Simulation summary

1. free-standing ZrO₂ slab (parent phase: antipolar orthorhombic Pbca, orientation: (210), cation layers: 8), 3 adsorbed H₂O per face per 74 Å² surface unit cell, indices based on a 10.1 × 5.3 × 5.1 Å unit cell: one-shot HSE06 on r2SCAN+rVV10 orbitals and geometries (remark: not checked against measurements) energy measured from the monoclinic (P21/c) bulk and a reservoir of free H₂O at 0 K 178.9 meV per cation, polymorph energy of the bulk from which the slab was cut, measured from the monoclinic (P21/c) bulk 54.5 meV per cation
2. free-standing HfO₂ slab (parent phase: antipolar orthorhombic Pbca, orientation: (201), cation layers: 8), 6 adsorbed H₂O per face per 74 Å² surface unit cell, indices based on a 10.0 × 5.2 × 5.0 Å unit cell: PBEsol on r2SCAN+rVV10 geometries (remark: not checked against measurements) energy measured from the monoclinic (P21/c) bulk and a reservoir of free H₂O at 0 K -13.2 meV per cation, polymorph energy of the bulk from which the slab was cut, measured from the monoclinic (P21/c) bulk 42.3 meV per cation
3. vacuum-separated Hf₀.₅Zr₀.₅O₂ (101) slab containing 2 cation planes and constructed from the tetragonal structure (space group P42/nmc), indices in the a, b, c = 3.6, 3.6, 5.2 Å setting, Hf/Zr alternating plane by plane, after adsorption of 4 H₂O per side per 45 Å² cell: r2SCAN+rVV10 (remark: not checked against measurements; it may have no barrier to the lower form; only metastable) energy measured from the monoclinic (P21/c) bulk and a reservoir of free H₂O at 0 K -134.6 meV per cation, E − E_min (E_min: lowest energy found for this film) 24 meV per cation